Computed values

When ZrSe3 (zirconium selenide) (space group P21/m, monoclinic) is calculated with GFN1-xTB (tight binding), the lowest optical phonon at the zone centre (negative if imaginary) is 47.14 cm⁻¹.

We ran PBEsol on ordered In0.75Al0.25As0.75Sb0.25 (space group Pm, monoclinic) and found that its lowest optical phonon at the zone centre (negative if imaginary) is 31.79 cm⁻¹.

When ordered Ga0.5Al0.5N (space group P4/mmm, tetragonal) (+3% uniaxial strain parallel to [100]) is calculated with r²SCAN (remark: doubtful: the differences between the cells may be largely numerical noise or rounding), the lowest optical phonon at the zone centre (negative if imaginary) is 195.7 cm⁻¹.

We ran MACE-MPA-0 (machine-learned potential) on intermetallic ZrPd2Ga (space group P63/mmc, hexagonal) and found that its lowest optical phonon at the zone centre (negative if imaginary) is 61.77 cm⁻¹.

When Sc2O2BrI (space group P4mm) is calculated with PET-OMat-S+D3(BJ) (machine-learned potential), the lowest optical phonon at the zone centre (negative if imaginary) is 34.79 cm⁻¹.

We ran PET-MAD-S 1.6 (machine-learned potential) on Ga2B3As3Sb2 (space group Imm2, orthorhombic) (pressurized to 16 GPa) and found that its lowest optical phonon at the zone centre (negative if imaginary) is 40.25 cm⁻¹.

When MgLa2 (space group Cmcm) (+1% biaxial strain in the (001) plane, other dimensions held) is calculated with SevenNet-l3i5 (machine-learned potential), the lowest optical phonon at the zone centre (negative if imaginary) is 25.08 cm⁻¹.

We ran SevenNet-0+D3(BJ) (machine-learned potential) on CuSiO3 (space group Pmma, orthorhombic) ((001) plane strained biaxially by -0.5%) (remark: not the ground state) and found that its lowest optical phonon at the zone centre (negative if imaginary) is 56.93 cm⁻¹.

When intermetallic HfCuSn (space group F-43m, cubic) is calculated with HSE06, the lowest optical phonon at the zone centre (negative if imaginary) is 158.2 cm⁻¹.

We ran PET-OMAD-S (machine-learned potential) on SrSn2S3 (strontium tin sulfide) (space group I4/mmm, tetragonal) and found that its lowest optical phonon at the zone centre (negative if imaginary) is -55.21 cm⁻¹.

We ran r²SCAN on intermetallic LaAg4In (space group F-43m, cubic) and found that its lowest optical phonon at the zone centre (negative if imaginary) is 49.19 cm⁻¹.

We ran PBEsol on BeZnSe2 (beryllium zinc selenide) (space group P-4m2, tetragonal) and found that its lowest optical phonon at the zone centre (negative if imaginary) is 97.74 cm⁻¹, its mean electronic relative permittivity is 6.701, its long-wavelength refractive index (mean over directions) is 2.589 and its birefringence (extraordinary less ordinary index) is 0.020.